Calculated properties

* amorphous HfO₂ with 6.7 OH/nm², reaction GaCl3 → GaCl2* + Cl* at a full inhibitor layer of aniline (bound by aniline + OH* → C6H6N* + H2O; 4.2 per nm²), less one molecule per cell,, 1.19 nm² supercell: optB88-vdW//r²SCAN+rVV10 (remark: not checked against measurements; in the adsorbed product the ligand only bridges to the surface; one patch of a glass that a learned potential made) final-state energy with products adsorbed, relative to reactants at infinite separation -0.80 eV